Task: estimate the r2SCAN+rVV10 result for Ca$_3$Ba$_3$As$_2$P$_4$ [#189].
Answer: modulus of rigidity (G) 25.9 GPa, Young's modulus E 65.6 GPa, Poisson coefficient 0.27, crystal density 3.82 g/cm3, bulk modulus of elasticity 46.9 GPa and universal anisotropy 0.10

Q: What does r2SCAN+U give for TiCr$_2$O$_5$ [#15]?
A: The modulus of rigidity (G) is 112 GPa, the Young's modulus E is 284 GPa, the Poisson coefficient is 0.27, the crystal density is 4.72 g/cm3, the bulk modulus of elasticity is 201 GPa and the universal anisotropy is 0.44.

Q: What does r2SCAN give for Y9In3O2 [P-3m1]?
A: The modulus of rigidity (G) is 42.2 GPa, the Young's modulus E is 106 GPa, the Poisson coefficient is 0.25, the crystal density is 5.81 g/cm3, the bulk modulus of elasticity is 71.5 GPa and the universal anisotropy is 0.21.

Task: estimate the r2SCAN+rVV10 result for YCa$_2$Te$_3$ [#71].
Answer: modulus of rigidity (G) 30.7 GPa, Young's modulus E 76.5 GPa, Poisson coefficient 0.25, crystal density 5.00 g/cm3, bulk modulus of elasticity 50.0 GPa and universal anisotropy 1.3

Task: estimate the r2SCAN result for Bi$_2$GaIn$_9$ [#123].
Answer: modulus of rigidity (G) 4.3 GPa, Young's modulus E 12.6 GPa, Poisson coefficient 0.45, crystal density 7.80 g/cm3, bulk modulus of elasticity 41.3 GPa and universal anisotropy 5.7

Q: What does r2SCAN give for Hf2TaIn [P4/mmm]?
A: The modulus of rigidity (G) is 43.8 GPa, the Young's modulus E is 117 GPa, the Poisson coefficient is 0.34, the crystal density is 13 g/cm3, the bulk modulus of elasticity is 122 GPa and the universal anisotropy is 6.7.

Task: estimate the r2SCAN+U result for SnCr$_2$TeO$_8$ [#65].
Answer: modulus of rigidity (G) 113 GPa, Young's modulus E 289 GPa, Poisson coefficient 0.28, crystal density 6.09 g/cm3, bulk modulus of elasticity 212 GPa and universal anisotropy 1.5

Experiment gives MnLiPO4 (Pnma) a density of 3.34 g/cm³ (lithiophilite).
Q: What does r2SCAN+U give for lithiophilite (MnLiPO$_4$)?
A: The modulus of rigidity (G) is 46.2 GPa, the Young's modulus E is 119 GPa, the Poisson coefficient is 0.28, the crystal density is 3.46 g/cm3, the bulk modulus of elasticity is 91.3 GPa and the universal anisotropy is 0.17.

Task: estimate the r2SCAN result for SnMnCu$_2$SeS$_3$ [#8].
Answer: modulus of rigidity (G) 24.6 GPa, Young's modulus E 66.0 GPa, Poisson coefficient 0.34, crystal density 4.68 g/cm3, bulk modulus of elasticity 69.2 GPa and universal anisotropy 0.96

Q: What does r2SCAN give for AgPd$_2$V [#123]?
A: The modulus of rigidity (G) is 52.1 GPa, the Young's modulus E is 140 GPa, the Poisson coefficient is 0.34, the crystal density is 10.1 g/cm3, the bulk modulus of elasticity is 145 GPa and the universal anisotropy is 1.4.

Q: What does r2SCAN give for Cu$_2$CaGeSi [#107]?
A: The modulus of rigidity (G) is 53.9 GPa, the Young's modulus E is 136 GPa, the Poisson coefficient is 0.26, the crystal density is 5.35 g/cm3, the bulk modulus of elasticity is 93.8 GPa and the universal anisotropy is 0.24.

Task: estimate the r2SCAN result for V6RuGa [Pm-3].
Answer: modulus of rigidity (G) 91.2 GPa, Young's modulus E 239 GPa, Poisson coefficient 0.31, crystal density 7.42 g/cm3, bulk modulus of elasticity 212 GPa and universal anisotropy 0.26

Q: What does r2SCAN give for ZnCePO [#166]?
A: The modulus of rigidity (G) is 56.0 GPa, the Young's modulus E is 141 GPa, the Poisson coefficient is 0.26, the crystal density is 5.84 g/cm3, the bulk modulus of elasticity is 96.2 GPa and the universal anisotropy is 0.10.

Task: estimate the r2SCAN result for Ir$_2$CuTe$_4$ [#227].
Answer: modulus of rigidity (G) 29.8 GPa, Young's modulus E 80.2 GPa, Poisson coefficient 0.35, crystal density 9.40 g/cm3, bulk modulus of elasticity 86.9 GPa and universal anisotropy 0.16

Task: estimate the r2SCAN result for Ga$_3$CuIr [#12].
Answer: modulus of rigidity (G) 52.9 GPa, Young's modulus E 140 GPa, Poisson coefficient 0.32, crystal density 10 g/cm3, bulk modulus of elasticity 130 GPa and universal anisotropy 0.36

Task: estimate the r2SCAN result for ZnNi$_7$As$_2$ [#139].
Answer: modulus of rigidity (G) 61.1 GPa, Young's modulus E 164 GPa, Poisson coefficient 0.35, crystal density 8.46 g/cm3, bulk modulus of elasticity 178 GPa and universal anisotropy 1.2

Task: estimate the r2SCAN result for GaZr$_2$Si [#11].
Answer: modulus of rigidity (G) 88.6 GPa, Young's modulus E 218 GPa, Poisson coefficient 0.23, crystal density 6.31 g/cm3, bulk modulus of elasticity 134 GPa and universal anisotropy 0.66

Q: What does r2SCAN give for La4PdAu3 [Pmm2]?
A: The modulus of rigidity (G) is 15.9 GPa, the Young's modulus E is 44.3 GPa, the Poisson coefficient is 0.39, the crystal density is 9.56 g/cm3, the bulk modulus of elasticity is 69.8 GPa and the universal anisotropy is 1.1.

Q: What does r2SCAN give for Sn$_2$Rh$_4$LaCa [#187]?
A: The modulus of rigidity (G) is 34.6 GPa, the Young's modulus E is 89.5 GPa, the Poisson coefficient is 0.29, the crystal density is 8.37 g/cm3, the bulk modulus of elasticity is 67.0 GPa and the universal anisotropy is 0.58.

Task: estimate the r2SCAN result for Y2RuRhZn [Imm2].
Answer: modulus of rigidity (G) 34.6 GPa, Young's modulus E 94.0 GPa, Poisson coefficient 0.36, crystal density 7.53 g/cm3, bulk modulus of elasticity 111 GPa and universal anisotropy 0.81

Q: What does r2SCAN give for RhBiO$_3$ [#62]?
A: The modulus of rigidity (G) is 67.7 GPa, the Young's modulus E is 182 GPa, the Poisson coefficient is 0.34, the crystal density is 9.82 g/cm3, the bulk modulus of elasticity is 192 GPa and the universal anisotropy is 0.53.

Task: estimate the r2SCAN result for CeOs2Si2 [I4/mmm].
Answer: modulus of rigidity (G) 91.3 GPa, Young's modulus E 229 GPa, Poisson coefficient 0.25, crystal density 11.1 g/cm3, bulk modulus of elasticity 153 GPa and universal anisotropy 0.20

Task: estimate the r2SCAN result for TmIr3B2 [P6/mmm, No. 191].
Answer: modulus of rigidity (G) 136 GPa, Young's modulus E 350 GPa, Poisson coefficient 0.28, crystal density 16.1 g/cm3, bulk modulus of elasticity 269 GPa and universal anisotropy 0.38

Task: estimate the r2SCAN result for Ga$_2$Ti$_5$As [#38].
Answer: modulus of rigidity (G) 85.7 GPa, Young's modulus E 212 GPa, Poisson coefficient 0.24, crystal density 5.85 g/cm3, bulk modulus of elasticity 134 GPa and universal anisotropy 0.10

Task: estimate the r2SCAN result for VAg$_5$S$_4$F$_2$ [#38].
Answer: modulus of rigidity (G) 6.6 GPa, Young's modulus E 19.2 GPa, Poisson coefficient 0.45, crystal density 5.49 g/cm3, bulk modulus of elasticity 57.7 GPa and universal anisotropy 4.8

Task: estimate the r2SCAN result for NiCoY$_2$ [#11].
Answer: modulus of rigidity (G) 26.1 GPa, Young's modulus E 69.7 GPa, Poisson coefficient 0.34, crystal density 6.01 g/cm3, bulk modulus of elasticity 70.2 GPa and universal anisotropy 0.65

Q: What does r2SCAN give for Zr6RuIn [R-3]?
A: The modulus of rigidity (G) is 49.5 GPa, the Young's modulus E is 127 GPa, the Poisson coefficient is 0.28, the crystal density is 7.33 g/cm3, the bulk modulus of elasticity is 96.8 GPa and the universal anisotropy is 0.17.

Q: What does r2SCAN give for Fe$_2$Sc$_2$GeSiC [#8]?
A: The modulus of rigidity (G) is 73.3 GPa, the Young's modulus E is 184 GPa, the Poisson coefficient is 0.26, the crystal density is 5.19 g/cm3, the bulk modulus of elasticity is 125 GPa and the universal anisotropy is 0.75.

Q: What does r2SCAN give for SrNiRhCu [R3m]?
A: The modulus of rigidity (G) is 33.4 GPa, the Young's modulus E is 87.9 GPa, the Poisson coefficient is 0.32, the crystal density is 6.61 g/cm3, the bulk modulus of elasticity is 75.7 GPa and the universal anisotropy is 4.3.

Task: estimate the r2SCAN result for ZnPt$_3$Ba$_4$ [#25].
Answer: modulus of rigidity (G) 14.5 GPa, Young's modulus E 38.2 GPa, Poisson coefficient 0.32, crystal density 8.02 g/cm3, bulk modulus of elasticity 35.4 GPa and universal anisotropy 0.23

Q: What does r2SCAN give for PdRhNiFe [#47]?
A: The modulus of rigidity (G) is 87.8 GPa, the Young's modulus E is 230 GPa, the Poisson coefficient is 0.31, the crystal density is 10.3 g/cm3, the bulk modulus of elasticity is 205 GPa and the universal anisotropy is 1.9.

As measured, NbBO4 (I41/amd) has a density of 5.27 g/cm³ (zircon type, X-ray density).
Task: estimate the r2SCAN result for NbBO$_4$ [#141].
Answer: modulus of rigidity (G) 158 GPa, Young's modulus E 399 GPa, Poisson coefficient 0.26, crystal density 5.23 g/cm3, bulk modulus of elasticity 273 GPa and universal anisotropy 0.69